Computed values

| Crystal | Case | Theory | Remark | Result |
|---|---|---|---|---|
| He–Ne pair (neutral atoms, isolated) | lowest electronic state found, relative to the separate atoms | scalar-relativistic LDA | the same calculation in r2SCAN missed its lab check on noble gases' repulsion below 80 eV | pair potential V(r) at r = 2 Å 0.050 eV; pair potential V(r) at r = 2.2 Å -0.001 eV; pair potential V(r) at r = 2.4 Å -0.014 eV |
| an isolated pair of neutral Mn and Cs atoms | lowest electronic state found, relative to the separate atoms | scalar-relativistic ωB97M-V | not checked against measurements | pair potential V(r) at r = 1.3 Å 48.21 eV; pair potential V(r) at r = 1.4 Å 32.38 eV; pair potential V(r) at r = 1.5 Å 22.03 eV; pair potential V(r) at r = 1.6 Å 15.21 eV; pair potential V(r) at r = 1.8 Å 7.760 eV; pair potential V(r) at r = 2 Å 4.266 eV |
| Sc–Sr pair (neutral atoms, isolated) | lowest electronic state found, relative to the separate atoms | scalar-relativistic CCSD(T) | not checked against measurements | pair potential V(r) at r = 1.5 Å 21.92 eV; pair potential V(r) at r = 1.6 Å 15.60 eV; pair potential V(r) at r = 1.8 Å 8.200 eV; pair potential V(r) at r = 2.6 Å 1.250 eV; pair potential V(r) at r = 3 Å 0.634 eV |
| an isolated pair of neutral Fe and Lu atoms | lowest electronic state found, relative to the separate atoms | scalar-relativistic ωB97M-V | not checked against measurements | pair potential V(r) at r = 1.3 Å 24.18 eV; pair potential V(r) at r = 1.4 Å 14.02 eV; pair potential V(r) at r = 1.5 Å 8.186 eV; pair potential V(r) at r = 1.6 Å 4.790 eV; pair potential V(r) at r = 1.8 Å 1.382 eV; pair potential V(r) at r = 2 Å 0.258 eV |
| Y–Lu pair (neutral atoms, isolated) | lowest electronic state found, relative to the separate atoms | scalar-relativistic LDA | not checked against measurements | pair potential V(r) at r = 1.4 Å 36.28 eV; pair potential V(r) at r = 1.5 Å 23.37 eV; pair potential V(r) at r = 1.6 Å 14.91 eV; pair potential V(r) at r = 1.8 Å 5.442 eV; pair potential V(r) at r = 2 Å 1.193 eV; pair potential V(r) at r = 2.2 Å -0.477 eV |
| Mg–Zn pair (neutral atoms, isolated) | lowest electronic state found, relative to the separate atoms | scalar-relativistic Hartree-Fock | not checked against measurements | pair potential V(r) at r = 1.1 Å 38.84 eV; pair potential V(r) at r = 1.2 Å 26.61 eV; pair potential V(r) at r = 1.3 Å 18.93 eV; pair potential V(r) at r = 1.4 Å 13.89 eV; pair potential V(r) at r = 1.5 Å 10.41 eV; pair potential V(r) at r = 1.6 Å 7.936 eV |
| Br–Sr pair (neutral atoms, isolated) | lowest electronic state found, relative to the separate atoms | scalar-relativistic Hartree-Fock | not checked against measurements | pair potential V(r) at r = 0.7 Å 667.4 eV; pair potential V(r) at r = 0.8 Å 416.7 eV; pair potential V(r) at r = 0.9 Å 274.9 eV; pair potential V(r) at r = 1 Å 186.1 eV; pair potential V(r) at r = 1.1 Å 127.6 eV; pair potential V(r) at r = 1.2 Å 88.72 eV |
| Al–La pair (neutral atoms, isolated) | lowest electronic state found, relative to the separate atoms | scalar-relativistic CCSD(T) | not checked against measurements | pair potential V(r) at r = 0.7 Å 473.2 eV; pair potential V(r) at r = 0.8 Å 296.2 eV; pair potential V(r) at r = 0.9 Å 196.4 eV; pair potential V(r) at r = 1 Å 137.1 eV; pair potential V(r) at r = 1.1 Å 98.21 eV; pair potential V(r) at r = 1.2 Å 70.21 eV |